## CuAu-ordered Ga0.5Al0.5As
G0W0 from r2SCAN (with r2SCAN's spin-orbit coupling added) results
theoretical G0W0+SOC direct band gap: 2.11 eV
theoretical energy of the minimum direct gap above Eg in G₀W₀ with SO coupling: 0.08 eV

## As2Te2Se (space group R-3m, No. 166)
G0W0 from r2SCAN (with r2SCAN's spin-orbit coupling added) results
theoretical G0W0+SOC direct band gap: 0.60 eV
theoretical energy of the minimum direct gap above Eg in G₀W₀ with SO coupling: 0.07 eV

## Ag2CdSiTe3Se (space group Cm)
G0W0 from r2SCAN (with r2SCAN's spin-orbit coupling added) results
theoretical G0W0+SOC direct band gap: 1.14 eV
theoretical energy of the minimum direct gap above Eg in G₀W₀ with SO coupling: 0.00 eV

## K2Zn2Se3 (space group C2/c, No. 15)
G0W0 from r2SCAN (with r2SCAN's spin-orbit coupling added) results
theoretical G0W0+SOC direct band gap: 3.11 eV
theoretical energy of the minimum direct gap above Eg in G₀W₀ with SO coupling: 0.00 eV

## RbAlO2 (space group Fd-3m, No. 227)
G0W0 from r2SCAN (with r2SCAN's spin-orbit coupling added) results
theoretical G0W0+SOC direct band gap: 6.62 eV
theoretical energy of the minimum direct gap above Eg in G₀W₀ with SO coupling: 0.00 eV

## Ag2BeSiS4 (space group I-4, No. 82)
G0W0 from r2SCAN (with r2SCAN's spin-orbit coupling added) results
theoretical G0W0+SOC direct band gap: 3.73 eV
theoretical energy of the minimum direct gap above Eg in G₀W₀ with SO coupling: 0.13 eV

## MgS (space group F-43m)
G0W0 from r2SCAN results
theoretical G0W0+SOC direct band gap: 5.55 eV
theoretical energy of the minimum direct gap above Eg in G₀W₀ with SO coupling: 0.00 eV

## ZnSn(BO3)2 (space group R-3, No. 148)
G0W0 from r2SCAN (with r2SCAN's spin-orbit coupling added) results
theoretical G0W0+SOC direct band gap: 6.45 eV
theoretical energy of the minimum direct gap above Eg in G₀W₀ with SO coupling: 0.41 eV

## Rb2SiF6 (space group Fm-3m, No. 225)
G0W0 from r2SCAN (with r2SCAN's spin-orbit coupling added) results
theoretical G0W0+SOC direct band gap: 12.70 eV
theoretical energy of the minimum direct gap above Eg in G₀W₀ with SO coupling: 0.00 eV

## Cs2NaAsBr6 (space group Fm-3m, No. 225)
G0W0 from r2SCAN (with r2SCAN's spin-orbit coupling added) results
theoretical G0W0+SOC direct band gap: 4.36 eV
theoretical energy of the minimum direct gap above Eg in G₀W₀ with SO coupling: 0.24 eV

## BaS3 (space group P-421m)
G0W0 from r2SCAN (with r2SCAN's spin-orbit coupling added) results
theoretical G0W0+SOC direct band gap: 3.02 eV
theoretical energy of the minimum direct gap above Eg in G₀W₀ with SO coupling: 0.00 eV

## Ra3Se2O9 (space group P6_3/mmc, No. 194)
G0W0 from r2SCAN (with r2SCAN's spin-orbit coupling added) results
theoretical G0W0+SOC direct band gap: 4.57 eV
theoretical energy of the minimum direct gap above Eg in G₀W₀ with SO coupling: 0.00 eV

## RbBa4Sb3O (space group I4/mcm, No. 140)
G0W0 from r2SCAN (with r2SCAN's spin-orbit coupling added) results
theoretical G0W0+SOC direct band gap: 2.03 eV
theoretical energy of the minimum direct gap above Eg in G₀W₀ with SO coupling: 0.09 eV

## TlV3O8 (space group P2_1/m, No. 11)
G0W0 from r2SCAN (with r2SCAN's spin-orbit coupling added) results
theoretical G0W0+SOC direct band gap: 3.46 eV
theoretical energy of the minimum direct gap above Eg in G₀W₀ with SO coupling: 0.02 eV

## rhombohedral CsGeI3
G0W0 from r2SCAN (with r2SCAN's spin-orbit coupling added) results
theoretical G0W0+SOC direct band gap: 1.32 eV
theoretical energy of the minimum direct gap above Eg in G₀W₀ with SO coupling: 0.00 eV

## BiZrO4 (space group P2/c, No. 13)
G0W0 from r2SCAN (with r2SCAN's spin-orbit coupling added) results
theoretical G0W0+SOC direct band gap: 1.31 eV
theoretical energy of the minimum direct gap above Eg in G₀W₀ with SO coupling: 0.24 eV